Simulation summary

ordered Al$_{0.2}$Ga$_{0.8}$As [I$\bar{4}$, #82]; revTPSS; V/N 22.9 Å³/atom
FePt2Ni [P4/mmm], +0.75% shear strain between [100] and [001]; EAM (force field); strain energy 0.195 meV per atom; τ 0.654 GPa